Simulation summary

formula & system & functional & remark & result \\
\hline
an O vacancy in amorphous InGaZnO4 & 168-atom sample no. 7 & HSE06 (relaxed in HSE06) & a learned potential made the glass; not checked against measurements; corrected for the glass's own relaxation & long-range migration barrier from the lowest-energy site, charge state +2 1.50 eV \\
interstitial H in amorphous In-Zn oxide (In:Zn = 5:1) & 174-atom sample no. 5 & DD-PBE0 & a learned potential made the glass; the activation energy is too high, to judge by measurements & long-range migration barrier from the lowest-energy site, charge state +1 1.43 eV \\
oxygen vacancy in amorphous In–Ga–O (In:Ga = 1:1) & 180-atom sample no. 8 & DD-PBE0 & a learned potential made the glass; not checked against measurements & long-range migration barrier from the lowest-energy site, charge state +2 1.72 eV \\
amorphous gallium zinc oxide (Ga:Zn = 1:2 in atomic ratio) with interstitial hydrogen & 156-atom sample no. 1 & DFT-r2SCAN & a learned potential made the glass; the activation energy is too high, to judge by measurements & long-range migration barrier from the lowest-energy site, charge state +1 1.20 eV \\
a-In-Ga-Zn-O (In:Ga:Zn = 1:3:2) containing an H_i defect & 168-atom sample no. 1 & HSE06 (relaxed in HSE06) & a learned potential made the glass; the activation energy is too high, to judge by measurements & long-range migration barrier from the lowest-energy site, charge state +1 1.40 eV \\
a-In-Ga-Zn-O (In:Ga:Zn = 2:2:1) containing an H_i defect & 168-atom sample no. 2 & HISS & a learned potential made the glass; the activation energy is too high, to judge by measurements & long-range migration barrier from the lowest-energy site, charge state +1 1.84 eV \\
an O vacancy in amorphous In-Ga oxide (In:Ga = 1:2) & 180-atom sample no. 7 & HSE06 (relaxed in HSE06) & a learned potential made the glass; not checked against measurements & long-range migration barrier from the lowest-energy site, charge state +2 2.09 eV \\
interstitial H in amorphous In-Ga oxide (In:Ga = 2:1) & 180-atom sample no. 8 & DFT-HSE06 & a learned potential made the glass; the activation energy is too high, to judge by measurements & long-range migration barrier from the lowest-energy site, charge state +1 1.46 eV \\
vacant O site in amorphous In–Ga–Zn oxide (In:Ga:Zn = 1:1:2) & 162-atom sample no. 8 & HSE06 (relaxed in HSE06) & a learned potential made the glass; not checked against measurements; corrected for the glass's own relaxation & long-range migration barrier from the lowest-energy site, charge state +2 1.17 eV \\
oxygen vacancy in amorphous Ga–Zn–O (Ga:Zn = 5:1) & 174-atom sample no. 2 & DFT-HSE06 & a learned potential made the glass; not checked against measurements & long-range migration barrier from the lowest-energy site, charge state +2 1.76 eV \\
interstitial H in amorphous In-Ga-Zn oxide (In:Ga:Zn = 1:1:4) & 156-atom sample no. 3 & DFT-r2SCAN & a learned potential made the glass; the activation energy is too high, to judge by measurements & long-range migration barrier from the lowest-energy site, charge state +1 1.20 eV \\
a-In-Ga-Zn-O (In:Ga:Zn = 1:4:1) containing an H_i defect & 174-atom sample no. 4 & HISS & a learned potential made the glass; the activation energy is too high, to judge by measurements & long-range migration barrier from the lowest-energy site, charge state +1 1.68 eV \\
interstitial H in amorphous In-Ga-Zn oxide (In:Ga:Zn = 1:3:6) & 154-atom sample no. 7 & DD-PBE0 & a learned potential made the glass; the activation energy is too high, to judge by measurements & long-range migration barrier from the lowest-energy site, charge state +1 1.23 eV \\
vacant O site in amorphous In–Ga–Zn oxide (In:Ga:Zn = 3:1:1) & 168-atom sample no. 7 & HSE06 (relaxed in HSE06) & a learned potential made the glass; not checked against measurements; corrected for the glass's own relaxation & long-range migration barrier from the lowest-energy site, charge state +2 0.82 eV \\
vacant O site in amorphous In–Ga–Zn oxide (In:Ga:Zn = 10:1:1) & 177-atom sample no. 3 & HSE06 (relaxed in HSE06) & a learned potential made the glass; not checked against measurements; corrected for the glass's own relaxation & long-range migration barrier from the lowest-energy site, charge state +2 1.40 eV \\
amorphous indium zinc oxide (In:Zn = 1:3 in atomic ratio) with interstitial hydrogen & 153-atom sample no. 5 & HISS & a learned potential made the glass; the activation energy is too high, to judge by measurements & long-range migration barrier from the lowest-energy site, charge state +1 1.46 eV \\
amorphous indium zinc oxide (In:Zn = 2:1 in atomic ratio) with interstitial hydrogen & 168-atom sample no. 5 & DD-PBE0 & a learned potential made the glass; the activation energy is too high, to judge by measurements & long-range migration barrier from the lowest-energy site, charge state +1 1.38 eV \\
vacant O site in amorphous In–Ga–Zn oxide (In:Ga:Zn = 4:1:1) & 174-atom sample no. 4 & DD-PBE0 & a learned potential made the glass; not checked against measurements; corrected for the glass's own relaxation & long-range migration barrier from the lowest-energy site, charge state +2 1.61 eV \\
a-In-Ga-Zn-O (In:Ga:Zn = 3:2:1) containing an H_i defect & 174-atom sample no. 5 & HSE06 (relaxed in HSE06) & a learned potential made the glass; the activation energy is too high, to judge by measurements & long-range migration barrier from the lowest-energy site, charge state +1 1.01 eV \\
vacant O site in amorphous In–Ga–Zn oxide (In:Ga:Zn = 2:1:2) & 161-atom sample no. 2 & DFT-r2SCAN & a learned potential made the glass; not checked against measurements & long-range migration barrier from the lowest-energy site, charge state +2 1.32 eV \\
hydrogen interstitial in a-In$_2$O$_3$ & 180-atom sample no. 7 & DFT-r2SCAN & a learned potential made the glass; the activation energy is too high, to judge by measurements & long-range migration barrier from the lowest-energy site, charge state +1 1.49 eV \\
amorphous indium gallium oxide (In:Ga = 3:1 in atomic ratio) with interstitial hydrogen & 180-atom sample no. 5 & DFT-HSE06 & a learned potential made the glass; the activation energy is too high, to judge by measurements & long-range migration barrier from the lowest-energy site, charge state +1 1.60 eV \\
oxygen vacancy in amorphous Ga–Zn–O (Ga:Zn = 1:5) & 150-atom sample no. 5 & DFT-r2SCAN & a learned potential made the glass; not checked against measurements & long-range migration barrier from the lowest-energy site, charge state +2 1.50 eV \\
oxygen vacancy in amorphous In–Ga–O (In:Ga = 1:5) & 180-atom sample no. 8 & DFT-r2SCAN & a learned potential made the glass; not checked against measurements & long-range migration barrier from the lowest-energy site, charge state +2 1.52 eV \\
vacant O site in amorphous In–Ga–Zn oxide (In:Ga:Zn = 2:1:3) & 162-atom sample no. 7 & HISS & a learned potential made the glass; not checked against measurements & long-range migration barrier from the lowest-energy site, charge state +2 1.91 eV \\
amorphous indium zinc oxide (In:Zn = 1:1 in atomic ratio) with interstitial hydrogen & 162-atom sample no. 7 & HISS & a learned potential made the glass; the activation energy is too high, to judge by measurements & long-range migration barrier from the lowest-energy site, charge state +1 1.24 eV \\
an O vacancy in amorphous In-Ga-Zn oxide (In:Ga:Zn = 2:1:1) & 171-atom sample no. 2 & HSE06 (relaxed in HSE06) & a learned potential made the glass; not checked against measurements; corrected for the glass's own relaxation & long-range migration barrier from the lowest-energy site, charge state +2 1.05 eV \\
amorphous gallium zinc oxide (Ga:Zn = 2:1 in atomic ratio) with interstitial hydrogen & 168-atom sample no. 4 & HSE06 (relaxed in HSE06) & a learned potential made the glass; the activation energy is too high, to judge by measurements & long-range migration barrier from the lowest-energy site, charge state +1 1.44 eV \\
vacant O site in amorphous In–Ga–Zn oxide (In:Ga:Zn = 1:2:1) & 171-atom sample no. 1 & DD-PBE0 & a learned potential made the glass; not checked against measurements & long-range migration barrier from the lowest-energy site, charge state +2 1.56 eV \\
an O vacancy in amorphous In-Ga-Zn oxide (In:Ga:Zn = 5:1:3) & 168-atom sample no. 5 & DFT-HSE06 & a learned potential made the glass; not checked against measurements & long-range migration barrier from the lowest-energy site, charge state +2 1.32 eV \\
amorphous indium zinc oxide (In:Zn = 1:5 in atomic ratio) with interstitial hydrogen & 150-atom sample no. 1 & HSE06 (relaxed in HSE06) & a learned potential made the glass; the activation energy is too high, to judge by measurements & long-range migration barrier from the lowest-energy site, charge state +1 1.33 eV \\